With PBEsol, we obtain for Hg2MgZn3Se6 (P1) (P1 order with 50% unlike pairs) a lattice constant a of 7.157 angstrom, a lattice parameter b of 7.161 angstrom, a unit-cell parameter c of 7.171 angstrom, a crystal density of 6.061 g cm⁻³ and an average distance from each atom to its closest neighbor of 2.486 angstrom.